First-principles data

r²SCAN gives an interstitial Li atom (Li_{i}) in monoclinic HfO2 (space group No. 14) (total magnetic moment 0 μB for q = +1 and 1 μB for q = 0) (remark: one charge is never the lowest (negative U); such values missed their lab check) a relaxation energy (charge +1, from the geometry of charge 0) of 0.83 eV, a Huang Rhys factor (charge +1, from the geometry of charge 0) of 20, an effective phonon energy (charge +1, along the +1/0 configuration coordinate) of 33 meV and an effective phonon energy (charge 0, along the +1/0 configuration coordinate) of 24 meV.
HSE gives Ru replacing Zr (Ru_{Zr}) in monoclinic ZrO2 (N↑ − N↓ equivalent to 1 μB at q = -3 and 0 μB at q = -4, higher-lying local minimum at q = -3) (remark: one charge is never the lowest (negative U); a lower electronic state was found; such values missed their lab check) a relaxation energy (charge -3, from the geometry of charge -4) of 1.69 eV and a relaxation energy (charge -4, from the geometry of charge -3) of 1.60 eV.
HISS gives a substitutional Co atom (Co_{Si}) in diamond cubic Si (total magnetic moment 2 μB for q = -1 and 3 μB for q = -2) (remark: such values missed their lab check) a relaxation energy (charge -1, from the geometry of charge -2) of 0.11 eV, a Huang Rhys factor (charge -1, from the geometry of charge -2) of 4.5, an effective phonon energy (charge -1, along the -1/-2 configuration coordinate) of 26 meV, a relaxation energy (charge -2, from the geometry of charge -1) of 0.11 eV, a Huang Rhys factor (charge -2, from the geometry of charge -1) of 4.4 and an effective phonon energy (charge -2, along the -1/-2 configuration coordinate) of 26 meV.
DD-r2SCAN gives Sn on Ga's site next to a vacancy of N in wurtzite GaN (space group P63mc) (net spin 0 μB at charge +2 and 1 μB at charge +1) (remark: such values missed their lab check) a relaxation energy (charge +2, from the geometry of charge +1) of 0.77 eV, a Huang Rhys factor (charge +2, from the geometry of charge +1) of 29, an effective phonon energy (charge +2, along the +2/+1 configuration coordinate) of 23 meV, a relaxation energy (charge +1, from the geometry of charge +2) of 0.66 eV, a Huang Rhys factor (charge +1, from the geometry of charge +2) of 23 and an effective phonon energy (charge +1, along the +2/+1 configuration coordinate) of 24 meV.
HSE gives Bi replacing Si (Bi_{Si}) in β-Si3N4 (total magnetic moment 1 μB for q = -2 and 0 μB for q = -3) (remark: it has rearranged away from the named sites; such values missed their lab check) a relaxation energy (charge -2, from the geometry of charge -3) of 1.39 eV and a relaxation energy (charge -3, from the geometry of charge -2) of 0.97 eV.
r²SCAN gives interstitial Rh in α-Al2O3 (space group R-3c) (net spin 0 μB at charge +3 and 1 μB at charge +2, in a metastable form at charge +3) (remark: such values missed their lab check) a relaxation energy (charge +3, from the geometry of charge +2) of 1.52 eV, a Huang Rhys factor (charge +3, from the geometry of charge +2) of 19, an effective phonon energy (charge +3, along the +3/+2 configuration coordinate) of 71 meV, a relaxation energy (charge +2, from the geometry of charge +3) of 1.61 eV, a Huang Rhys factor (charge +2, from the geometry of charge +3) of 21 and an effective phonon energy (charge +2, along the +3/+2 configuration coordinate) of 69 meV.
r²SCAN predicts that Mg replacing Si (Mg_{Si}) in α-quartz SiO2 (space group No. 154) (total magnetic moment 1 μB for q = -1 and 0 μB for q = -2) (remark: such values missed their lab check) has a relaxation energy (charge -1, from the geometry of charge -2) of 0.64 eV, a Huang Rhys factor (charge -1, from the geometry of charge -2) of 11, an effective phonon energy (charge -1, along the -1/-2 configuration coordinate) of 36 meV, a relaxation energy (charge -2, from the geometry of charge -1) of 0.70 eV, a Huang Rhys factor (charge -2, from the geometry of charge -1) of 12 and an effective phonon energy (charge -2, along the -1/-2 configuration coordinate) of 40 meV.
HISS gives N replacing O (N_{O}) in β-Ga2O3 (space group No. 12) (on O bonded to 3 Ga at 1.91 Å on average, magnetization 1 μB per cell at charge +2 and 0 μB per cell at charge +1, not the lowest-energy form at charge +1) (remark: such values missed their lab check) a relaxation energy (charge +2, from the geometry of charge +1) of 2.11 eV, a Huang Rhys factor (charge +2, from the geometry of charge +1) of 68, an effective phonon energy (charge +2, along the +2/+1 configuration coordinate) of 28 meV, a relaxation energy (charge +1, from the geometry of charge +2) of 1.69 eV, a Huang Rhys factor (charge +1, from the geometry of charge +2) of 53 and an effective phonon energy (charge +1, along the +2/+1 configuration coordinate) of 28 meV.
HISS gives Hg on Si's site in 4H-SiC (space group P63mc) (on the hexagonal site of Si, net spin 3 μB at charge +1 and 2 μB at charge 0) (remark: such values missed their lab check) a relaxation energy (charge +1, from the geometry of charge 0) of 0.30 eV, a Huang Rhys factor (charge +1, from the geometry of charge 0) of 6.8, an effective phonon energy (charge +1, along the +1/0 configuration coordinate) of 34 meV, a relaxation energy (charge 0, from the geometry of charge +1) of 0.32 eV, a Huang Rhys factor (charge 0, from the geometry of charge +1) of 7.0 and an effective phonon energy (charge 0, along the +1/0 configuration coordinate) of 37 meV.
HSE gives a Ga monovacancy (V_{Ga}) in cubic GaAs (total magnetic moment 1 μB for q = -2 and 0 μB for q = -3) (remark: from an extrapolated curve; such values missed their lab check) a relaxation energy (charge -2, from the geometry of charge -3) of 0.15 eV and a Huang Rhys factor (charge -2, from the geometry of charge -3) of 13.
HSE gives Cr replacing In (Cr_{In}) in bixbyite In2O3 (space group No. 206) (on In bonded to 6 O at 2.19 Å on average, magnetization 2 μB per cell at charge +1 and 3 μB per cell at charge 0, not the lowest-energy form at charge 0) (remark: such values missed their lab check) a relaxation energy (charge +1, from the geometry of charge 0) of 1.01 eV, a Huang Rhys factor (charge +1, from the geometry of charge 0) of 20, an effective phonon energy (charge +1, along the +1/0 configuration coordinate) of 46 meV, a relaxation energy (charge 0, from the geometry of charge +1) of 1.12 eV, a Huang Rhys factor (charge 0, from the geometry of charge +1) of 24 and an effective phonon energy (charge 0, along the +1/0 configuration coordinate) of 44 meV.
r²SCAN gives an interstitial Mn atom (Mn_{i}) in zincblende Si0.5Ge0.5 (atomically ordered alloy, net magnetization 5 μB/cell (q = +2), 4 μB/cell (q = +1)) (remark: such values missed their lab check) a relaxation energy (charge +2, from the geometry of charge +1) of 0.07 eV, a Huang Rhys factor (charge +2, from the geometry of charge +1) of 3.8, an effective phonon energy (charge +2, along the +2/+1 configuration coordinate) of 19 meV, a relaxation energy (charge +1, from the geometry of charge +2) of 0.07 eV, a Huang Rhys factor (charge +1, from the geometry of charge +2) of 3.4 and an effective phonon energy (charge +1, along the +2/+1 configuration coordinate) of 20 meV.
DD-r2SCAN predicts that Ge replacing Al (Ge_{Al}) in 2H-AlN (total magnetic moment 1 μB for q = 0 and 0 μB for q = -1) (remark: one charge is never the lowest (negative U); such values missed their lab check) has a relaxation energy (charge 0, from the geometry of charge -1) of 1.42 eV and a relaxation energy (charge -1, from the geometry of charge 0) of 1.89 eV.
r²SCAN predicts that interstitial H in C (space group Fd-3m) (net spin 1 μB at charge 0 and 0 μB at charge -1) (remark: such values missed their lab check) has a relaxation energy (charge 0, from the geometry of charge -1) of 0.10 eV, a Huang Rhys factor (charge 0, from the geometry of charge -1) of 0.85, an effective phonon energy (charge 0, along the 0/-1 configuration coordinate) of 118 meV, a relaxation energy (charge -1, from the geometry of charge 0) of 0.11 eV, a Huang Rhys factor (charge -1, from the geometry of charge 0) of 0.89 and an effective phonon energy (charge -1, along the 0/-1 configuration coordinate) of 120 meV.
DD-RSH-CAM predicts that Li replacing Ge (Li_{Ge}) in tetragonal ordered Ge0.25Si0.75 (space group No. 115) (alloy with ordered site occupancies) (remark: unreliable, as a larger cell changes the relaxation energy greatly; this method missed its lab check on levels) has a relaxation energy (hole capture at charge -1) of 0.20 eV and a mean phonon energy (hole capture at charge -1) of 30 meV.